Computed values

the reaction Si(CH3)3(OH)* → Si(CH3)3* + OH* on Ru(0001) by optB88-vdW//rev-vdW-DF2 (remark: not checked against measurements) -> surface reaction energy ΔE, each adsorbate in its own cell 0.23 eV
dissociation of adsorbed CH₃CH₂OH into adsorbed CH₂CH₂OH and H on F-precovered Mo(110) (10.7 F atoms per nm²), 1.12 nm² cell by RPBE//rev-vdW-DF2 (remark: not checked against measurements; the layer has a lower arrangement that the search missed) -> surface reaction energy ΔE, each adsorbate in its own cell 0.21 eV
otherwise H-saturated Si(001)(2×1), reaction SiH3* → SiH* + H2(g) (elimination from an adsorbed fragment; the group's H leaves with one of its own H atoms) at the two atoms of one dimer (Ge-SiH3 and Ge-H), 2.36 nm² cell by r2SCAN+rVV10 (remark: not checked against measurements; other bonds change too) -> reaction energy to the separated products 1.99 eV, ΔE(ads. products), pre-desorption reaction energy 1.94 eV, desorption energy of the gaseous product 0.05 eV
amorphous Si₃N₄, surface groups: 4.3 NH₂/nm² + 4.3 NH/nm², reaction N-H* + SiMe2Cl2 → N-SiMe2Cl* + HCl (SiMe2Cl2 = dichlorodimethylsilane), 1.16 nm² cell by r2SCAN+rVV10 (remark: not checked against measurements; its edge-sharing tetrahedra may be unusually reactive; one patch of a glass that a learned potential made; other bonds change too; the slab has a lower form) -> reaction energy to the fully separated products, referenced to the separated reactants -0.20 eV
hydrogen transfer from adsorbed BH₂N(C(CH₃)(NCH₃))(CH₃) to the Rh(111) surface leaving adsorbed BHN(C(CH₃)(NCH₃))(CH₃) by rev-vdW-DF2 (remark: not checked against measurements) -> surface reaction energy ΔE, each adsorbate in its own cell -0.22 eV
a-Al₂O₃ (7.2 OH/nm²), reaction O-H* + Ru(dmbd)(CO)3 → O-Ru(CO)3(dmbd·H)* (Ru(dmbd)(CO)3 = tricarbonyl(2,3-dimethylbutadiene)ruthenium), 1.11 nm² cell by optB88-vdW//r2SCAN+rVV10 (remark: not checked against measurements; one patch of a glass that a learned potential made; the slab has a lower form) -> reaction energy from the separated reactants to the adsorbed products -0.50 eV
AlBrI₂(a) → AlBrI(a) + I(a) on the Al-terminated (110) face of Al₃Ti by rev-vdW-DF2 (remark: this method puts whole depositions too far uphill) -> surface reaction energy ΔE, each adsorbate in its own cell -0.01 eV
bond scission in adsorbed SiCl₂I₂ yielding SiCl₂I* + I* on the Si/Ti-terminated (131) plane of the C54 polymorph of TiSi₂ (Miller indices for a < b < c) by optB88-vdW//rev-vdW-DF2 (remark: not checked against measurements; an adsorbate has partly split) -> surface reaction energy ΔE, each adsorbate in its own cell -1.36 eV
fluorine-functionalized amorphous SiO₂ at a coverage of 4.1 F/nm², reaction HfCp(NMe2)3 → Hf(C5H5)(NMe2)2* + NMe2* (opening one of the surface's Si-O bonds; HfCp(NMe2)3 = (cyclopentadienyl)tris(dimethylamido)hafnium), 1.45 nm² cell by rev-vdW-DF2//r2SCAN+rVV10 (remark: not checked against measurements; one patch of a glass that a learned potential made; the slab has a lower form) -> reaction energy from the separated reactants to the adsorbed products -1.44 eV
bare Si(001)-2×1 surface, reaction InCl3(g) → InCl2* + Cl* (dissociative adsorption; the two halves go to neighbouring atoms of two dimers in one row) at whichever two nearby dimer atoms give the lowest path (bare Si and bare Si), 2.36 nm² cell by r2SCAN+rVV10 (remark: not checked against measurements; a state with two lone dangling bonds may have a lower, spin-polarized form; other bonds change too; the path was followed in a higher electronic state) -> reaction energy from separated reactants to product -3.80 eV
reaction Hacac* → acac* + H* on Al/Co-terminated CoAl(110), Hacac: acetylacetone (enol), acac: acetylacetonate by optB88-vdW//rev-vdW-DF2 (remark: not checked against measurements) -> surface reaction energy ΔE, each adsorbate in its own cell -0.99 eV
*CH₂NCH₂ → *CH₂NCH + *H over Cu(111) by RPBE//rev-vdW-DF2 (remark: not checked against measurements) -> surface reaction energy ΔE, each adsorbate in its own cell 0.53 eV
AlH(CH₃)₂* + TiCl₄* -> AlH(CH₃)₂Cl* + TiCl₃* on γ-TiAl(110) with Al termination by RPBE//rev-vdW-DF2 (remark: this method puts whole depositions too far uphill; a bond is so stretched that an adsorbate may be little more than its pieces; may include the slab's own magnetism) -> surface reaction energy ΔE, each adsorbate in its own cell 0.27 eV
a-HfO₂ (6.7 OH/nm²), reaction Hf(NMe2)4 → HfC8H24N4(H)* (in which the surface's O-H bond parts, with what it took from the surface in brackets; Hf(NMe2)4 = tetrakis(dimethylamido)hafnium) at a full inhibitor layer of butylamine (bound by BuNH2 + OH* → C4H10N* + H2O; 4.2 per nm²), 1.19 nm² cell by r2SCAN+rVV10 (remark: not checked against measurements; a product has no bond to the surface, and might desorb; one patch of a glass that a learned potential made) -> reaction energy from the separated reactants to the adsorbed products 0.15 eV
BPSG with an atomic ratio B:P:Si = 3:2:14 (modeled as Si₂₈B₆P₄O₇₅), reaction P-O + HF → P-F + H-O of one molecule with one P-O bond, mean over 3 typical bonds by r2SCAN+rVV10 (remark: this method missed its lab check on reaction energies; the glass is a bond-switching model) -> overall reaction energy from the free gas molecule and guest-free glass to the product (negative if downhill) -0.12 eV
bare tungsten(110), reaction MoOCl4 → MoOCl3* + Cl* at a full inhibitor layer of butanethiol (bound by BuSH → C4H9* + S* + ½ H2; 2.7 per nm²), 1.48 nm² cell by r2SCAN+rVV10 (remark: not checked against measurements; the inhibitors move aside, over an unknown barrier) -> reaction energy from the separated reactants to the adsorbed products -3.05 eV